Calculated properties

| Compound | Space group | Case | Theory | Result |
|---|---|---|---|---|
| triclinic Ca3PtZn3 | No. 2 | substitutional silver impurity at the platinum site (AgPt), 1 out of 4 | PET-OMat-S (machine-learned potential) | substitution energy E_sub 1.50 eV |
| cubic PdAgZn2 | No. 225 | (110) surface, 10.8 Å thick film | DFT-PBEsol | specific surface energy 1.21 J/m^2 |
| Mg2CdZnO4 | Cm | neutral H interstitial, 32-atom cell, from the pure elements | DFT-PBEsol | formation energy 0.71 eV |
| cubic Ag4BiSb | No. 216 | neutral bismuth-on-antimony antisite (BiSb), supercell size: 48 atoms | DFT-r2SCAN | average outward displacement of the defect's nearest neighbors 0.015 Å; maximum host-atom displacement Δr_max 0.237 Å |
| cubic Zr4Au4AlGa3 | No. 215 | - | MACE-MPA-0 (machine-learned potential) | shear sound speed (polycrystalline) 2.006 km s⁻¹; θD from the mean sound velocity 243.2 K |
| triclinic Ca4Cu | No. 2 | - | rev-vdW-DF2 | density of electronic states g(E) within roughly 0.4 eV on either side of the Fermi level 0.945 states/eV per atom |
| tetragonal Sr2Ta5O9 | No. 123 | neutral argon at an interstitial site (Ar_{i}), supercell size: 32 atoms | DFT-PBEsol | density of electronic states g(E) within roughly 0.4 eV on either side of the Fermi level 0.180 states/eV per atom |
| triclinic Sc6Ge2PS3 | No. 2 | substitutional selenium impurity at the sulfur site (SeS) (site 1 of 2), 1 out of 9 | r²SCAN+rVV10 | density of electronic states g(E) within roughly 0.4 eV on either side of the Fermi level 0.230 states/eV per atom |